DFT-r2SCAN run on alpha-Si3N4 (space group No. 159), As-for-Si substitution (AsSi), 6c site, 4-fold coordinated by nitrogen, average site–N distance 1.74 Å (remark: this charge state isn't settled) finished: Q_Bader(As), q = -5 = -0.52 e
r2SCAN+rVV10 run on GaAlSb2 (space group P-4m2), As on Al's site, an ordered alloy finished: Q_Bader(As), q = +2 = -0.34 e, Q_Bader(As), q = +1 = -0.23 e, Q_Bader(As), q = 0 = -0.14 e
r2SCAN+rVV10 run on H-terminated (111) face of diamond, neutral As atom on C's site, surface supercell of 0.88 nm² (remark: a carrier lies partly on the slab's underside; includes a rearrangement of the surface) finished: q(As) from Bader partitioning, first atomic layer = 1.00 e